DFT results

* SnPbSi6 [R3m]: r²SCAN lowest ω_opt(Γ) (< 0 if imaginary) 63.33 cm-1
* rutile MgF2 [P42/mnm], +0.8% uniaxial strain along [110]: PET-OMAD-S (machine-learned potential) E(ε) − E(0) 0.406 meV atom⁻¹, σ (uniaxial, tension positive) 1.455 GPa
* HgZnSe2 [P3m1], -0.8% biaxial strain in the (10-10) plane: PBEsol V/N 25 Å3/atom
* Zr2N [P42/mnm]: PBE density ρ 6.710 g/cm3, mean distance to the closest neighbouring atom 2.272 Å, lattice parameter along the a axis 5.423 Å, unit-cell parameter c 3.306 Å, mean Zr-site bond distance (CN = 3) 2.274 Å
* ordered GaTe0.25Se0.25S0.5 [P3m1]: LDA (remark: without LO-TO splitting) highest optical phonon frequency at Γ 327 cm-1
* TaScO4 [Cmmm]: SevenNet-l3i5 (machine-learned potential) compression modulus 194 GPa
* simple cubic As: revPBE average electron speed at the Fermi level 16.05 10⁵ m/s
* TiSeN2S [I-4m2], lattice parameters set to HfSeN2S values: PBEsol mean distance to the closest neighbouring atom 2.129 Å, mean Ti-site bond distance (CN = 4) 2.001 Å
* ordered FeGe0.25Si0.75 [R3], +3% isotropic strain within the (0001) plane: PBEsol E(ε) − E(0) 26.92 meV atom⁻¹, average in-plane normal stress (+ tensile, − compressive) 12.30 GPa
* MgSr2B2Se6 [C2/m]: PBEsol average electron effective mass 0.58 m0
* AlGa2Sb3 [Imm2], +1.2% isotropic strain within the (001) plane: WC (remark: doubtful: the gap is so narrow that the bands may be crossed or inverted) calculated band gap 0.0 eV
* ordered Ga0.5In0.5P0.5Sb0.5 [R3m], uniaxial strain ε = +0.8% along [0001]: PET-MAD-S 1.6 (machine-learned potential) lowest ω_opt(Γ) (< 0 if imaginary) 52.72 cm-1